monoclinic Ga₆PAs₅ [Cm, #8], -2.25% biaxial strain parallel to (001) by HSE06@PBE → calculated minimum direct band gap 1.307 eV
LuPb2VO6 [P4/mmm] by CHGNet 0.3.0 (machine-learned potential) → V/N 13.9 A^3/atom
monoclinic Ta₂VMoP₄ [Pm, #6], uniaxial strain ε = -2% along [010] by DFT (PBE) → lattice parameter a 5.810 Å, b lattice parameter 3.246 Å, c lattice constant 6.384 Å, crystal density 8.726 g/cc, average nearest-neighbour interatomic distance 2.450 Å, minimum distance from P to its nearest neighbors 2.417 Å
rhombohedral Sn₃GeSi [R3m, #160], -3% biaxial strain parallel to (0001) by DFT (PBE) → lattice strain Δd/d0 of the (0001) planes 1.865 %